Calculated properties

Within DFT-PBE, MgZnH<sub>3</sub>F (space group #8) is found to have an average distance d<sub>avg</sub> from F to the 3 nearest atoms of 2.069 Å and an average distance d<sub>avg</sub> from H to the 3 nearest atoms of 1.920 Å.